First-principles data

When the loss of H⁺ from the neutral complex [As(H3SiO4)(OH)2] to give [As(H2SiO4)(OH)2]⁻ in water (ligand, in any protonation state: silicate) is calculated with r²SCAN-D4/SMD//B3LYP-D4 with 12 explicit outer waters (remark: the same calculation in ωB97M-V/SMD missed its lab check; the method's mean absolute error on like measurements is 2.6 log units), the dissociation constant (pKa, 25 °C) is 7.2.